Q: What does r²SCAN + one-dimensional multiphonon theory with HSE06 coupling give for Co on Ti's site in tetragonal SrTiO3 in I4/mcm (net spin 1 μB at charge 0 and 2 μB at charge -1, in a metastable form at charge -1) (remark: the spin is unsure; a lower electronic state was found; the carrier changes its orbital on the way; depends on the cell's size; may include a distortion of the host itself; from an extrapolated curve; depends on where the coupling is taken; such values missed their lab check badly, and real capture can be far faster)?
A: The σn (direct multiphonon, 300 K, q = 0) is 3e-15 cm².

Q: What does HSE06 + one-dimensional multiphonon theory give for an As dopant on an O site (As_O) in alpha-alumina in R-3c (net spin 0 μB at charge +3 and 1 μB at charge +2, in a metastable form at charge +3) (remark: it has rearranged away from the named sites; one charge is never the lowest (negative U); from an extrapolated curve; other routes probably dominate; such values missed their lab check badly, and real capture can be far faster)?
A: The σn (direct multiphonon, 300 K, q = +3) is 3e-24 cm², the σn (direct multiphonon, 450 K, q = +3) is 2.4e-23 cm², the direct multiphonon rate coefficient for electron capture at T = 300 K into the defect with initial charge q = +3 is 5.6e-17 cm³/s and the thermal activation energy of σn near 300 K, electron capture at q = +3 is 0.10 eV.

Task: estimate the DD-r²SCAN + one-dimensional multiphonon theory with HSE06 coupling result for Au on Si's site next to B on Si's site in diamond cubic Si in Fd-3m (net spin 1 μB at charge +1 and 2 μB at charge 0) (remark: the spin is unsure; from an extrapolated curve; such values missed their lab check badly, and real capture can be far faster).
Answer: direct nonradiative multiphonon hole capture cross section at T = 300 K, initial charge state 0 1.8e-15 cm²

Task: estimate the HISS + one-dimensional multiphonon theory with HSE06 coupling result for a vacancy of Ga next to a vacancy of O in InGaZnO4 in P2/m (with its cations ordered, on the O site with 2 Ga + 2 Zn neighbours at a mean 1.99 Å, net spin 1 μB at charge +2 and 2 μB at charge +1, in a metastable form at charge +2) (remark: may be a broken-symmetry spin state; one charge is never the lowest (negative U); the carrier's state changes on the way, so the curve is extrapolated; from an extrapolated curve; other routes probably dominate; such values missed their lab check badly, and real capture can be far faster).
Answer: σn (direct multiphonon, 300 K, q = +2) 2.7e-21 cm²

Q: What does HISS + one-dimensional multiphonon theory with HSE06 coupling give for Sb on Si's site in Si2N2O in Cmc21 (net spin 0 μB at charge +1 and 1 μB at charge 0) (remark: such values missed their lab check badly, and real capture can be far faster)?
A: The direct nonradiative multiphonon hole capture cross section at T = 300 K, initial charge state 0 is 2.5e-21 cm².

Task: estimate the DD-r²SCAN + one-dimensional multiphonon theory with HSE06 coupling result for a Ru dopant on a Ti site (Ru_Ti) in rutile titanium dioxide in P42/mnm (net spin 1 μB at charge -1 and 0 μB at charge -2) (remark: depends on the cell's size; other routes probably dominate; such values missed their lab check badly, and real capture can be far faster).
Answer: σn (direct multiphonon, 300 K, q = -1) 1.2e-18 cm²

Q: What does DD-r²SCAN + one-dimensional multiphonon theory with HSE06 coupling give for an O–H defect pair (O_C–H_i) in 4H-silicon carbide in P63mc (on the quasi-cubic site of C, net spin 0 μB at charge +1 and 1 μB at charge 0, in a metastable form at charge +1) (remark: the carrier changes its orbital on the way; from an extrapolated curve; near or past the s-wave limit, so it only shows fast capture; such values missed their lab check badly, and real capture can be far faster)?
A: The σn (direct multiphonon, 300 K, q = +1) is 2.2e-13 cm².

Q: What does HISS + one-dimensional multiphonon theory with HSE06 coupling give for a Be–vacancy defect pair (Be_Al–V_N) in aluminum nitride (AlN) (net spin 0 μB at charge 0 and 1 μB at charge -1) (remark: from an extrapolated curve; such values missed their lab check badly, and real capture can be far faster)?
A: The σn (direct multiphonon, 300 K, q = 0) is 1.1e-15 cm².

Task: estimate the HISS + one-dimensional multiphonon theory with HSE06 coupling result for a Sc dopant on a Mg site (Sc_Mg) in magnesium oxide (MgO) (net spin 0 μB at charge +1 and 1 μB at charge 0) (remark: the carrier changes its orbital on the way; from an extrapolated curve; other routes probably dominate; such values missed their lab check badly, and real capture can be far faster).
Answer: σn (direct multiphonon, 300 K, q = +1) 1.1e-16 cm²

Task: estimate the r²SCAN + one-dimensional multiphonon theory with HSE06 coupling result for a F–vacancy defect pair (F_O–V_In) in bixbyite indium oxide (on the In site with 6 O neighbours at a mean 2.19 Å, net spin 1 μB at charge -1 and 0 μB at charge -2) (remark: one charge is never the lowest (negative U); other routes probably dominate; such values missed their lab check badly, and real capture can be far faster).
Answer: σn (direct multiphonon, 300 K, q = -1) 4.9e-19 cm²

Task: estimate the r²SCAN + one-dimensional multiphonon theory with HSE06 coupling result for a Pd dopant on a Zr site (Pd_Zr) in monoclinic zirconia in P21/c (net spin 1 μB at charge -1 and 0 μB at charge -2, in a metastable form at charge -1) (remark: the carrier changes its orbital on the way; from an extrapolated curve; such values missed their lab check badly, and real capture can be far faster).
Answer: σn (direct multiphonon, 300 K, q = -1) 8.1e-22 cm²

Q: What does DD-r²SCAN + one-dimensional multiphonon theory with HSE06 coupling give for a vacancy of O in wurtzite BeO in P63mc (net spin 1 μB at charge -1 and 0 μB at charge -2) (remark: one charge is never the lowest (negative U); a lower electronic state was found; such values missed their lab check badly, and real capture can be far faster)?
A: The σn (direct multiphonon, 300 K, q = -1) is 3.3e-18 cm².

Task: estimate the HISS + one-dimensional multiphonon theory with HSE06 coupling result for a N dopant on an O site (N_O) in rutile tin dioxide in P42/mnm (net spin 1 μB at charge 0 and 0 μB at charge -1) (remark: other routes probably dominate; depends on where the coupling is taken; such values missed their lab check badly, and real capture can be far faster).
Answer: σn (direct multiphonon, 300 K, q = 0) 2.1e-19 cm²

Q: What does HISS + one-dimensional multiphonon theory with HSE06 coupling give for S on O's site next to a vacancy of O in wurtzite ZnO in P63mc (net spin 1 μB at charge +1 and 0 μB at charge 0) (remark: one charge is never the lowest (negative U); near or past the s-wave limit, so it only shows fast capture; such values missed their lab check badly, and real capture can be far faster)?
A: The σn (direct multiphonon, 300 K, q = +1) is 2.2e-12 cm².

Q: What does r²SCAN + one-dimensional multiphonon theory with HSE06 coupling give for a Ni dopant on a Ge site (Ni_Ge) in rutile germanium dioxide in P42/mnm (net spin 0 μB at charge 0 and 1 μB at charge -1) (remark: other routes probably dominate; such values missed their lab check badly, and real capture can be far faster)?
A: The direct nonradiative multiphonon hole capture cross section at T = 300 K, initial charge state -1 is 1.2e-20 cm².

Q: What does r²SCAN + one-dimensional multiphonon theory with HSE06 coupling give for a Cd–vacancy defect pair (Cd_Ga–V_Ga) in gallium nitride (GaN) (net spin 0 μB at charge 0 and 1 μB at charge -1, in a metastable form at charge -1) (remark: the same atoms are lower as another defect; a lower electronic state was found; other routes probably dominate; such values missed their lab check badly, and real capture can be far faster)?
A: The direct nonradiative multiphonon hole capture cross section at T = 300 K, initial charge state -1 is 5.5e-16 cm².

Q: What does DD-r²SCAN + one-dimensional multiphonon theory with HSE06 coupling give for a C–Cu defect pair (C_O–Cu_i) in alpha-quartz silica (net spin 1 μB at charge 0 and 0 μB at charge -1, in a metastable form at charge -1) (remark: depends on where the coupling is taken; such values missed their lab check badly, and real capture can be far faster)?
A: The σn (direct multiphonon, 300 K, q = 0) is 2.2e-22 cm².

Task: estimate the DD-r²SCAN + one-dimensional multiphonon theory with HSE06 coupling result for a Mg–Si defect pair (Mg_Si–Si_N) in β-silicon nitride (on the N site with 3 Si neighbours at a mean 1.73 Å, net spin 1 μB at charge +2 and 0 μB at charge +1, in a metastable form at charge +2) (remark: depends on where the coupling is taken; such values missed their lab check badly, and real capture can be far faster).
Answer: direct nonradiative multiphonon hole capture cross section at T = 300 K, initial charge state +1 5.3e-21 cm²

Q: What does HSE06 + one-dimensional multiphonon theory give for a Se-on-Zn antisite (Se_Zn) in zinc selenide (ZnSe) (net spin 0 μB at charge +2 and 1 μB at charge +1) (remark: the carrier changes its orbital on the way; from an extrapolated curve; other routes probably dominate; such values missed their lab check badly, and real capture can be far faster)?
A: The σn (direct multiphonon, 300 K, q = +2) is 3.1e-19 cm², the σn (direct multiphonon, 150 K, q = +2) is 2.1e-22 cm², the σn (direct multiphonon, 450 K, q = +2) is 9.2e-18 cm², the direct multiphonon rate coefficient for electron capture at T = 300 K into the defect with initial charge q = +2 is 9.9e-12 cm³/s and the thermal activation energy of σn near 300 K, electron capture at q = +2 is 0.25 eV.

Task: estimate the DD-r²SCAN + one-dimensional multiphonon theory with HSE06 coupling result for a Hf–vacancy defect pair (Hf_Ga–V_O) in beta-gallium oxide in C2/m (on the Ga site with 6 O neighbours at a mean 2.00 Å and the O site with 3 Ga neighbours at a mean 1.87 Å, net spin 1 μB at charge +2 and 0 μB at charge +1, in a metastable form at charge +2) (remark: one charge is never the lowest (negative U); the pair isn't bound at some charges; other routes probably dominate; such values missed their lab check badly, and real capture can be far faster).
Answer: σn (direct multiphonon, 300 K, q = +2) 5.6e-18 cm²

Q: What does DD-r²SCAN + one-dimensional multiphonon theory with HSE06 coupling give for a Ge dopant on a La site (Ge_La) in A-type lanthanum oxide (net spin 0 μB at charge +1 and 1 μB at charge 0) (remark: one charge is never the lowest (negative U); from an extrapolated curve; other routes probably dominate; such values missed their lab check badly, and real capture can be far faster)?
A: The σn (direct multiphonon, 300 K, q = +1) is 1.1e-15 cm².

Q: What does HISS + one-dimensional multiphonon theory with HSE06 coupling give for a F dopant on an As site (F_As) in gallium arsenide (GaAs) (net spin 1 μB at charge +1 and 0 μB at charge 0) (remark: one charge is never the lowest (negative U); it has rearranged away from the named sites; one vibration describes it poorly; other routes probably dominate; such values missed their lab check badly, and real capture can be far faster)?
A: The σn (direct multiphonon, 300 K, q = +1) is 9e-16 cm².

Q: What does HISS + one-dimensional multiphonon theory with HSE06 coupling give for C on O's site in HfZrO4 in Pc (on the O site with 2 Hf + 2 Zr neighbours at a mean 2.19 Å, net spin 1 μB at charge +5 and 0 μB at charge +4) (remark: it has rearranged away from the named sites; one charge is never the lowest (negative U); an unsure charge correction; a lower structure may be missing; the host also self-traps holes; the repulsion is overstated; such values missed their lab check badly, and real capture can be far faster)?
A: The direct nonradiative multiphonon hole capture cross section at T = 300 K, initial charge state +4 is 1.7e-21 cm².

Q: What does HISS + one-dimensional multiphonon theory with HSE06 coupling give for a vacancy of Sc in cubic Sc2O3 in Ia-3 (on the Sc site with 6 O neighbours at a mean 2.12 Å, net spin 1 μB at charge -2 and 0 μB at charge -3) (remark: one charge is never the lowest (negative U); from an extrapolated curve; other routes probably dominate; such values missed their lab check badly, and real capture can be far faster)?
A: The direct nonradiative multiphonon hole capture cross section at T = 300 K, initial charge state -3 is 6e-16 cm².

Q: What does r²SCAN + one-dimensional multiphonon theory with HSE06 coupling give for a Rh dopant on a Ga site (Rh_Ga) in CuAu-type GaInAs2 (net spin 1 μB at charge +1 and 2 μB at charge 0) (remark: the spin is unsure; other routes probably dominate; depends on where the coupling is taken; such values missed their lab check badly, and real capture can be far faster)?
A: The σn (direct multiphonon, 300 K, q = +1) is 9.1e-21 cm².

Task: estimate the HISS + one-dimensional multiphonon theory with HSE06 coupling result for Zn substituting for B in c-BN (total magnetic moment 2 μB for q = +1 and 1 μB for q = 0) (remark: such values missed their lab check badly, and real capture can be far faster).
Answer: direct nonradiative multiphonon hole capture cross section at T = 300 K, initial charge state 0 1.9e-14 cm²